Computed values

When Lu5Pb3 (#193) is calculated with r²SCAN+rVV10, the mass per unit volume is 11.68 g/cm3, the formation energy with respect to competing phases is -79 meV atom⁻¹, the E_coh per atom is 4.63 eV/atom and the D(EF) is 0.49 per eV per atom.
We ran DFT (r2SCAN) on LiHg5 (P-62m) and found that its mass per unit volume is 11.94 g/cm3, its formation energy with respect to competing phases is 17 meV atom⁻¹, its E_coh per atom is 0.77 eV/atom and its D(EF) is 0.19 per eV per atom.
We ran DFT (r2SCAN) on CsNaZrF6 (F-43m) and found that its mass per unit volume is 3.55 g/cm3, its formation energy with respect to competing phases is 35 meV atom⁻¹ and its E_coh per atom is 5.05 eV/atom.
When K3LiCa4(BO3)4 (#146) is calculated with DFT (r2SCAN), the mass per unit volume is 2.49 g/cm3, the formation energy with respect to competing phases is 55 meV atom⁻¹ and the E_coh per atom is 5.71 eV/atom.
We ran r²SCAN+rVV10 on Bi4SnS7 (#164) and found that its mass per unit volume is 6.31 g/cm3, its formation energy with respect to competing phases is 42 meV atom⁻¹ and its E_coh per atom is 3.36 eV/atom.
When MgAgGa (#62) is calculated with DFT (r2SCAN), the mass per unit volume is 6.23 g/cm3, the formation energy with respect to competing phases is 19 meV atom⁻¹, the E_coh per atom is 2.61 eV/atom and the D(EF) is 0.23 per eV per atom.
We ran DFT (r2SCAN) on Na2BaH3Br (#107) and found that its mass per unit volume is 3.12 g/cm3, its formation energy with respect to competing phases is 86 meV atom⁻¹ and its E_coh per atom is 2.59 eV/atom.
When Ni3HgN (#221) is calculated with DFT (r2SCAN), the mass per unit volume is 11.51 g/cm3, the formation energy with respect to competing phases is -18 meV atom⁻¹, the E_coh per atom is 3.87 eV/atom and the D(EF) is 0.49 per eV per atom.
We ran DFT (r2SCAN) on TiPN3 (#7) and found that its mass per unit volume is 3.09 g/cm3 and its E_coh per atom is 5.45 eV/atom.
We ran DFT (r2SCAN) on CaCoN (#131) and found that its mass per unit volume is 4.20 g/cm3 and its E_coh per atom is 4.58 eV/atom.
When LiInRh4O8 (#216) is calculated with DFT (r2SCAN), the mass per unit volume is 6.79 g/cm3, the formation energy with respect to competing phases is 5 meV atom⁻¹ and the E_coh per atom is 4.67 eV/atom.
When LiAc2O2(PO4) (#13) is calculated with r²SCAN+rVV10, the mass per unit volume is 6.78 g/cm3, the formation energy with respect to competing phases is 36 meV atom⁻¹ and the E_coh per atom is 6.23 eV/atom.